* O vacancy near the interface of SiO2 on both polar faces of 4H-SiC, 5.6 Å into the amorphous SiO2 from interface 2, the C face, (000-1), of 4H-SiC against SiO2, total charge 0, reaction: Si-Si + H2 → Si-H + H-Si: RPBE (remark: one path at one site in one model; not checked against measurements) activation energy of the forward reaction 2.64 eV, reverse activation energy 2.65 eV, ΔE_rxn -0.01 eV
* overall reaction 5 MoOCl4(g) + 13 SiH4(g) → Mo5Si3(s) + 5 SiCl4(g) + 5 SiO(g) + 26 H2(g): r2SCAN+rVV10//rev-vdW-DF2 (remark: this method missed its lab check, putting depositions too far uphill) electronic energy of reaction -8.25 eV, reaction Gibbs energy at 200 °C with all gaseous species at partial pressures of 1 bar -18.66 eV, reaction Gibbs energy at 300 °C with all gaseous species at partial pressures of 1 bar -20.62 eV, reaction Gibbs energy at 400 °C with all gaseous species at partial pressures of 1 bar -22.64 eV
* MgO (space group Fm-3m), Ga on Mg's site next to a vacancy of Mg, charge +2, spin 3/2, about C2v symmetry, nucleus: Mg with 6 O at 2.03 to 2.20 Å, 4.78 Å from the atom with the most spin, mean of 2 alike: PBEsol on HSE06 geometries (remark: the isotropic part lacks core polarization) ²⁵Mg isotropic hyperfine coupling constant 0.81 MHz, anisotropic ²⁵Mg hyperfine coupling constant b (A∥ = a + 2b) -0.16 MHz
* gaseous AlH(OEt), name: ethoxohydridoaluminium: binary-encounter-Bethe (BEB) theory on G0W0 levels//ωB97X-D3(BJ) (remark: this method missed its lab check) maximum total electron ionization cross section σ_max 11.3 Å²
* Si (space group Fd-3m), cleavage through a sheet of Ge on Si sites in the (111) plane, 7.8 Ge per nm² or 1 per primitive cell of the plane, neutral cell, cut between atomic planes 2.36 Å apart: r2SCAN+rVV10 on r2SCAN geometries (remark: not checked against measurements) relaxed ΔW_sep per Ge atom (bulk-to-surface E_seg, negative if embrittling) -0.14 eV, relative change in relaxed work of separation with respect to the pure crystal -5.1 %, relaxed work of separation W_sep (both surfaces combined) 3.23 J m-2
* HfO2:Ca (Pca2₁, 6.25% cation-site substitution, 3.12% of O sites vacant for charge balance), (001) film at 0% biaxial strain, one quasi-random Hf30Ca2O62 cell, uniform polarization reversal with oxygen crossing the cation planes, through Pbcm: PBEsol (remark: not checked against measurements) ferroelectric switching energy barrier 156.1 meV per formula unit, end-point energy difference of the switching path (final minus initial) at fixed dopant arrangement 0.0 meV per formula unit, ½ΔP on switching, c-axis component 64.5 μC/cm2
* In-Ga-O in the amorphous phase (In:Ga at. ratio 1:2), O atom (bonded to 2 In and 1 Ga; 2.89 Å from the defect) at an O vacancy holding two H (charge +2; as one H on metal and a hydroxyl; the missing O was bonded to 3 Ga; nearest metals Ga at 1.8 Å, Ga at 2.3 Å, Ga at 2.7 Å, Ga at 3.0 Å and Ga at 3.0 Å): r2SCAN (remark: such values missed their lab check; a learned potential made the glass; the sign means little, as η is near 1) nuclear quadrupole coupling constant C_Q of ¹⁷O 4.56 MHz, EFG tensor asymmetry 0.93
* gaseous Mo(CO)5(py), name: pentacarbonyl(pyridine)molybdenum: ωB97X-D3(BJ) Hirshfeld charge on Mo 0.19 e, minimum Hirshfeld charge on a single CO ligand -0.14 e, highest sum of the C and O Hirshfeld charges within one carbonyl ligand -0.07 e, Hirshfeld charge of the py ligand 0.21 e
* (Mg, Ge)-codoped w-AlN with Mg on 4.17% and Ge on 4.17% of cation sites, stress-free, one quasi-random Al44Mg2Ge2N48 cell, uniform polarization reversal through the layered hexagonal structure: r2SCAN+rVV10 (remark: not checked against measurements) ferroelectric switching energy barrier 233.7 meV per formula unit, end-point energy difference of the switching path (final minus initial) at fixed dopant arrangement 1.4 meV per formula unit, ½ΔP on switching, c-axis component 134.5 μC/cm2
* tantalum nitride (TaN) (space group No. 189), Ge interstitial (Ge_i): PBEsol on r2SCAN geometries (remark: not checked against measurements; may not be converged with the cell's size; it pushes an atom of N off its site) heat of solution of Ge from bulk germanium 7.43 eV
* aqueous-phase deprotonation reaction [Zn(C2H3N3)2(H2O)4]²⁺ → [Zn(C2H2N3)(C2H3N3)(H2O)4]⁺ + H⁺, ligand, in any protonation state: 1,2,4-triazole: ωB97M-V/C-PCM//B3LYP-D4 with no outer waters and a literature proton hydration energy (remark: the same calculation in ωB97M-V/SMD missed its lab check) −log₁₀ K_a (T = 25 °C) 3.9
* ZrSi2 (space group Cmcm), cleavage on the (100) plane, C49 structure, axes c < a < b: r2SCAN (remark: this method missed its lab check; r2SCAN probably overstates the clean faces' magnetism; leaves out plastic flow and lattice trapping) minimum Griffith mode-I fracture toughness over crack-front directions 0.94 MPa m^0.5, Griffith fracture toughness K_Ic (max. over crack front orientations) 0.98 MPa m^0.5
* amorphous In-Ga-Zn oxide (In:Ga:Zn = 1:3:2), O atom (neighbours Ga at 1.82 Å (which has 4 O), Zn at 1.90 Å (4 O), In at 2.18 Å (5 O); 3.05 Å from the defect) at an O vacancy (charge 0; the missing O was bonded to 2 Ga and 1 Zn; nearest metals Ga at 1.7 Å, Ga at 1.7 Å, Zn at 2.8 Å, Ga at 3.2 Å and Ga at 3.3 Å), 1 eV broadening, energy scale calibrated to ZnO's measured peak: r2SCAN with half a core hole (remark: such values missed their lab check; a learned potential made the glass) X-ray absorption onset E_onset at the O K edge (0.25 Mb criterion) 531.94 eV, centroid energy of the O K-edge absorption spectrum between 528 and 548 eV 538.80 eV, energy of the 1st of 2 peaks in the oxygen K-edge X-ray absorption spectrum 533.3 eV, O K-edge XAS peak position (peak 2 of 2) 537.7 eV
* CoSi2(111) (Si/Co/Si trilayer termination) + 8.2 S/nm² (adsorbed on the bare surface), 1.10 nm² cell: r2SCAN+rVV10 (remark: a rebuilt layer, which a real surface needn't reach; from a provisional projection) mean ICOHP per S-Si bond, added S with 2 Si neighbors -6.04 eV, mean BO(S–Si) by ICOBI, added S bonded to 2 Si 0.87
* germanium (Ge) (space group No. 194), hexagonal-diamond structure, in tension along [0001], other stresses relaxed: r2SCAN transverse strain perpendicular to the loading direction and to [2-1-10] at 1% tensile strain -0.1 %, transverse strain perpendicular to the loading direction and to [2-1-10] at 2.5% tensile strain -0.2 %, transverse strain perpendicular to the loading direction and to [2-1-10] at 5% tensile strain -0.4 %, transverse strain perpendicular to the loading direction and to [2-1-10] at 7.5% tensile strain -0.6 %, transverse strain perpendicular to the loading direction and to [2-1-10] at 10% tensile strain -0.7 %, transverse strain perpendicular to the loading direction and to [2-1-10] at 12.5% tensile strain -0.8 %
* wurtzite zinc oxide (space group No. 186), substitutional Pd on the Zn site (Pd_Zn), charge -1, spin 1/2, about Cs symmetry, nucleus: O with 3 Zn at 1.90 to 1.95 Å and 1 Pd at 2.11 Å, 2.11 Å from the atom with the most spin, mean of 2 alike: HSE06 l = 1 component of the spin population in the atom's PAW sphere 0.035 electrons
* amorphous In-Ga-Zn-O (In:Ga:Zn = 3:2:1), O atom (bonded to 4 In; 3.11 Å from the defect) at interstitial H (charge -1; as H on metal; nearest metals Zn at 1.8 Å, In at 1.9 Å, Ga at 2.6 Å, Ga at 3.0 Å and In at 3.0 Å): HSE06 on r2SCAN geometries (remark: such values missed their lab check; a learned potential made the glass; usually not the lowest form at this charge) nuclear quadrupole coupling constant C_Q of ¹⁷O 2.60 MHz
* gas-phase reaction TaF5(NH3) → TaF5 + NH3: a collision-limit estimate on ωB97M(2)//PBE0-D3(BJ) (remark: not checked against measurements) log10 of the upper-bound first-order rate constant (s⁻¹) in the high-pressure limit at 200 °C 2.4, log10 of the upper-bound first-order rate constant (s⁻¹) in the high-pressure limit at 300 °C 4.9, log10 of the upper-bound first-order rate constant (s⁻¹) in the high-pressure limit at 400 °C 6.6
* Si3N4 (amorphous, surface NH2: 4.3 nm⁻², surface NH: 4.3 nm⁻²), etch step (*N)Si(OH)3 + H2O(g) → *NH + Si(OH)4(g) (H2O breaking the last Si-N back bond, with a neighbouring group of the surface as the proton's relay; once the site has reacted with 2 H2O), at the Si that starts bonded to O at 1.63, O at 1.64, O at 1.64 and N at 1.71 Å, whose 1.71 Å bond breaks, 1.16 nm² cell: rev-vdW-DF2//r2SCAN+rVV10 (remark: not checked against measurements; its edge-sharing tetrahedra may be unusually reactive; one patch of a glass that a learned potential made; one site of one small amorphous model; the surface is metastable, as it has a lower form) energy of reaction for infinitely separated reactants and products 0.74 eV, reaction energy ΔE_r (free reactants to adsorbed products, desorption excluded) -0.38 eV
* V_O with added H near the a-ZrO2/a-Al2O3 interface, 0.6 Å into the amorphous ZrO2 from interface 1: HISS (remark: one site in one model; a metastable level in HSE06; the passivant doesn't stay bonded at the defect; a nearby site is lower; a lower state of another sort isn't counted; includes a wider rearrangement of the stack; its depth differs with its charge; the same calculation in HSE06 missed its lab check) thermodynamic transition level ε(+3/+2) relative to the valence band maximum of amorphous ZrO2 4.59 eV, thermodynamic transition level ε(+2/+1) relative to the valence band maximum of amorphous ZrO2 2.54 eV
* the gas-phase ligand exchange TiH2Cl2 + AlH3 → TiH3Cl + AlH2Cl: collision-limit rate theory on ωB97M-V//ωB97X-D3(BJ) (remark: not checked against measurements; no saddle was found, and the real rate may be far lower; the pair may be trapped as a complex) log10 P_rxn per collision (upper limit, 100 °C, high-P limit) -5.1, log10 P_rxn per collision (upper limit, 200 °C, high-P limit) -3.9, log10 P_rxn per collision (upper limit, 300 °C, high-P limit) -3.1, log10 P_rxn per collision (upper limit, 400 °C, high-P limit) -2.6
* Rh(EtCp)(cod) adsorbed on Rh(211) precovered with 1.1 (EtCp) per nm², 1.78 nm² cell, cod: 1,5-cyclooctadiene: optB88-vdW//rev-vdW-DF2 (remark: the same calculation in rev-vdW-DF2 missed its lab check on clean surfaces; an adsorbate's ring lies on the surface, and has nearly left its metal; an adsorbed state may be short-lived) E_ads − E_ads(clean surface), positive if weaker 0.36 eV
* fluorinated bixbyite Y2O3(111), with 3.1 F per nm², ligand transfer F* + TiCl4 → Cl* + TiFCl3, which hands Cl to a top Y atom (originally bonded to 3 O and 3 F), 1.94 nm² cell: rev-vdW-DF2//r2SCAN+rVV10 (remark: not checked against measurements; the ligand ends on another atom) reaction energy at infinite separation of both reactants and products -0.54 eV
* a free-standing (100) film of 2 cation layers cut from α-PbO2-type (Pbcn) SnO2, indexed on a 4.7 × 5.7 × 5.2 Å cell, bare: r2SCAN+rVV10 (remark: the same calculation in HSE06 missed its lab check; the k-mesh can miss a band edge) ionisation energy I from bulk E_v (mean of top and bottom faces) 8.77 eV